Calculated properties

rev-vdW-DF2 predicts that SiF2* dissociation to SiF* + F* at the (0001) surface of ruthenium (remark: not checked against measurements) has a reaction energy E_rxn, non-interacting separate adsorbates of 0.57 eV.
RPBE//rev-vdW-DF2 gives Mo(CO)_ads → Mo_ads + CO_ads on molybdenum (110) (remark: this method puts whole depositions too far uphill) a reaction energy E_rxn, non-interacting separate adsorbates of 0.12 eV.